DFT results

diamond cubic silicon [Fd-3m], defect pair of Au on a lattice site and Ge on a lattice site, charge 0, spin 3/2, about C3v symmetry, nucleus: Ge with 3 Si at 2.38 Å and 1 Au at 2.52 Å, part of the defect, 2.52 Å from the atom with the most spin / DD-PBE0 on HSE06 geometries (remark: the ground state is unsure) / spin density integrated over the atom's Voronoi cell 0.276 electrons
rutile SnO2 [P42/mnm], Rh on Sn's site, charge +1, spin 1, about D2h symmetry, nucleus: Sn with 6 O at 2.06 to 2.07 Å, 4.77 Å from the atom with the most spin, mean of 4 alike / r²SCAN on HSE06 geometries / spin density integrated over the atom's Voronoi cell 0.000 electrons
wurtzite gallium nitride, defect pair of a Sc atom occupying a Ga lattice site and the N self-interstitial, charge +2, spin 1/2, about Cs symmetry, nucleus: Ga with 4 N at 1.92 to 1.97 Å, 4.68 Å from the atom with the most spin, mean of 2 alike / r²SCAN on HSE06 geometries / spin density integrated over the atom's Voronoi cell 0.002 electrons
monoclinic hafnium oxide [P21/c], defect pair of a Ta atom occupying a Hf lattice site and a Zr atom occupying a Hf lattice site, charge -1, spin 1, about C1 symmetry, nucleus: Ta with 7 O at 2.10 to 2.26 Å, part of the defect and with the most spin / PBEsol on HSE06 geometries / spin density integrated over the atom's Voronoi cell 1.010 electrons
HZO (HfZrO4) [Pc], defect pair of a Ta atom occupying a Hf lattice site and an Y atom occupying a Hf lattice site, polar orthorhombic phase, Hf and Zr in alternate (001) planes, charge +1, spin 1/2, about C1 symmetry, nucleus: Ta with 7 O at 1.93 to 2.20 Å, part of the defect, 4.32 Å from the atom with the most spin / DD-PBE0 on HSE06 geometries (remark: a lower, rearranged state exists) / spin density integrated over the atom's Voronoi cell -0.001 electrons
h-BN [P63/mmc], O on N's site next to Si on B's site, at the measured lattice, charge -1, spin 1/2, about C1 symmetry, nucleus: Si with 2 N at 1.76 to 1.78 Å, part of the defect and with the most spin / hybrid DFT (HSE06) (remark: this charge is never the stable one) / spin density integrated over the atom's Voronoi cell 0.487 electrons / spin-up minus spin-down s occupation in the atom's PAW sphere 0.027 electrons / p-orbital spin population in the atom's PAW sphere 0.192 electrons / d-orbital spin population in the atom's PAW sphere 0.010 electrons
4H-silicon carbide [P63mc], defect pair of a N atom occupying a C lattice site and a Ti atom occupying a Si lattice site, 4H polytype, charge 0, spin 1/2, on the hexagonal site of C and the quasi-cubic site of Si, about Cs symmetry, nucleus: C with 3 Si at 1.83 to 1.85 Å and 1 Ti at 2.02 Å, 2.02 Å from the atom with the most spin, mean of 2 alike / r²SCAN on HSE06 geometries / spin density integrated over the atom's Voronoi cell -0.002 electrons
hafnon (hafnium silicate), defect pair of a La atom occupying a Hf lattice site and interstitial H, charge -1, spin 1/2, about C1 symmetry, nucleus: La with 8 O at 2.31 to 2.50 Å and 1 H at 2.62 Å, part of the defect, 2.62 Å from the atom with the most spin / r²SCAN on HSE06 geometries (remark: this charge is never the stable one) / spin density integrated over the atom's Voronoi cell -0.003 electrons
cubic indium phosphide [F-43m], defect pair of a Se atom occupying a P lattice site and a vacancy on the In sublattice, charge -1, spin 1/2, about Cs symmetry, nucleus: In with 4 P at 2.54 to 2.57 Å, 2.55 Å from the atom with the most spin, mean of 2 alike / hybrid DFT (HSE06) / spin density integrated over the atom's Voronoi cell 0.004 electrons / spin-up minus spin-down s occupation in the atom's PAW sphere -0.004 electrons / p-orbital spin population in the atom's PAW sphere -0.004 electrons / d-orbital spin population in the atom's PAW sphere 0.010 electrons
baddeleyite (zirconia), defect pair of a Cl atom occupying an O lattice site and a Sc atom occupying a Zr lattice site, charge -1, spin 1/2, on the O site with 3 Zr at a mean 2.09 Å, about C1 symmetry, nucleus: Zr with 6 O at 2.11 to 2.28 Å and 1 Cl at 2.44 Å, with the most spin / hybrid DFT (HSE06) / spin density integrated over the atom's Voronoi cell 0.379 electrons / spin-up minus spin-down s occupation in the atom's PAW sphere 0.030 electrons / d-orbital spin population in the atom's PAW sphere 0.280 electrons
zinc-blende SiGe, interstitial Mn, an ordered alloy, charge 0, spin 3/2, about C3v symmetry, nucleus: Si with 4 Ge at 2.38 to 2.43 Å and 1 Mn at 2.53 Å, 2.53 Å from the atom with the most spin / DD-PBE0 on HSE06 geometries (remark: the ground state is unsure) / spin density integrated over the atom's Voronoi cell 0.032 electrons
quartz (silica) [P3221], defect pair of a Ga atom occupying a Si lattice site and a S atom occupying an O lattice site, charge +2, spin 1/2, about C1 symmetry, nucleus: Si with 3 O at 1.58 to 1.60 Å and 1 S at 2.35 Å, 2.35 Å from the atom with the most spin / r²SCAN on HSE06 geometries / spin density integrated over the atom's Voronoi cell -0.003 electrons